Crystal	Case	Theory	Remark	IR intensity per cell with the field normal to the surface [km/mol]
α-cristobalite SiO2(101) with a single-silanol density of 4.9 nm⁻²	band of the Si-O stretch of O bonded to Ru and Si (one mode per cell) at the reacting site before the step O-Ru(EtCp)* + N2H4 → O-Ru(NHNH2)* + EtCpH (earlier: Ru(EtCp)(dmpd) binds at O-H and loses dmpd as Hdmpd; dmpd = 2,4-dimethylpentadienyl), 1.6 nm² per periodic cell	r²SCAN+rVV10	not checked against measurements	190